First-principles data

Q: What does rev-vdW-DF2 give for Rh2Sb (Pnma)?
A: The N(E) within ~0.4 eV of EF is 0.687 states/eV per atom.

Task: estimate the HSE06 result for Ba3PoSe2(10-10) (P-3m1) (4.1 Å thin film).
Answer: avg. NN distance rNN 3.010 Å, film thickness measured between the outermost atomic centers 3.404 Å and shortest interatomic distance d_min 2.869 Å

Task: estimate the HSEsol result for Rh substituting for V in VSe (P63/mmc) (1 in 18) (remark: not the ground state).
Answer: total spin magnetic moment of the cell 52 μB and max. atomic spin moment ms 2.648 μB

Task: estimate the MVS result for In4O12Sn3 (P1).
Answer: threshold energy for strong absorption (10 per micrometer) 3.957 eV, R(589 nm) 11.93 %, RI at 589 nm 2.055, imaginary part of the refractive index at 589 nm 0.001, RI at 193 nm 2.073 and imaginary part of the refractive index at 193 nm 0.480

Q: What does DD-RSH-CAM give for In2N4ScY (C2/m)?
A: The computed largest spacing between adjacent energy levels near the Fermi level is 2.378 eV and the computed energy gap between occupied and unoccupied states is 2.378 eV.

Q: What does MACE-MPA-0 (machine-learned potential) give for Sc2Al4As5Se (C2)?
A: The largest normal-mode wavenumber at the simulation cell's Brillouin-zone center is 268.8 1/cm and the enthalpy of mixing ΔH_mix from the C2/m end members Sc6As5Se and Al6As5Se is 80.89 meV/atom.

Q: What does HSE06 give for Co3Fe2Ga (C2/m) (remark: doubtful: the cell and its end members may not have kept one structure)?
A: The enthalpy of mixing ΔH_mix from the C2/m end members Co5Ga and Fe5Ga is -123.8 meV/atom.

Q: What does r²SCAN give for Ti substituting for Sn in CoSn2 (I4/mcm) (1 in 16)?
A: The ΔE_sub is -0.84 eV.